formula	space group	system	method	density of states within about 0.4 eV of the Fermi level [states/eV per atom]
Sn2AgTeSe3	R-3m	neutral Sn_Se center, 28-atom supercell	DFT-PBEsol	0.339